| compound | space group | system | method | result | observed |
|---|---|---|---|---|---|
| TiNiAl$_{4}$ | Amm2, #38 | (010) surface, 7.8 Å film | rSCAN | calculated band gap 0.00 eV | - |
| CrCl3 | - | sheet | SCAN | largest spin moment on one atom 2.711 μB | - |
| ordered InSe$_{0.75}$S$_{0.25}$ | C2/m, #12 | two-dimensional (2D) nanosheet, 2 layers | PBE+D3(BJ) | cleavage energy 0.30 J/m² | - |
| titanium dioxide | Pnma, #62 | (010) surface, 7.5 Å film | Buckingham (force field) | surface energy 0.89 J/m² | TiO2 (rutile, P42/mnm): mean surface energy = 2.2 J/m² (surface enthalpy) |